Computed values

BiGa$_4$Au$_3$Sr$_2$ in P-4m2 by r2SCAN meta-GGA => real part of the relative permittivity at 633 nm -7.4, dielectric loss factor ε″ at 633 nm wavelength 18
CuCrZrSe4 in Imma by r2SCAN meta-GGA => 3d orbital population per Cu atom (occupied states) 9.7, centre of gravity of the occupied Cu 3d states with respect to the top of the valence band -2.04 eV, 3d orbital population per Cr atom (occupied states) 4.7, centre of gravity of the occupied Cr 3d states with respect to the top of the valence band -2.58 eV, 4d orbital population per Zr atom (occupied states) 2.6, 4p orbital population per Se atom (occupied states) 4.7
AlTaRu$_2$ in P4/mmm by r2SCAN meta-GGA => real part of the relative permittivity at 633 nm 22, dielectric loss factor ε″ at 633 nm wavelength 17
Al$_6$PdSi$_2$ in P-62m by r2SCAN meta-GGA => ħω_p (intraband, unscreened) 5.78 eV, minimum unscreened ħω_p over polarizations 4.78 eV, lowest plasmon energy 17.30 eV, localised surface plasmon Q factor (−ε$_1$/ε$_2$) for 633 nm light 0.11, total solar absorptance of an opaque surface 30 %, fraction of daylight transmitted by a 10-nm-thick film 7 %